B2GP-PLYP-D3(BJ)//ωB97X-D3(BJ) run on ion-pair production in the gas phase (e + ZrO2 → ZrO⁺ + O⁻ + e) (remark: not checked against measurements) finished: thermochemical threshold energy at 0 K = 11.91 eV
B2GP-PLYP-D3(BJ)//ωB97X-D3(BJ) run on gas-phase dissociative ionization e⁻ + InMe2(OMe) → InMe2 + OCH3⁺ (rearranged) + 2 e⁻ (remark: not checked against measurements) finished: thermochemical threshold energy at 0 K = 10.57 eV
B2GP-PLYP-D3(BJ)//ωB97X-D3(BJ) run on gas-phase DEA reaction ReO2F2 + e⁻ → ReO2F⁻ + F (remark: not checked against measurements) finished: thermochemical threshold energy at 0 K = 2.12 eV
PBE0-D3(BJ)//ωB97X-D3(BJ) run on gas-phase electron-impact reaction e + InOF → InO⁺ + F + 2e with the cation as loosely bound fragments (remark: not checked against measurements) finished: thermochemical threshold energy at 0 K = 12.70 eV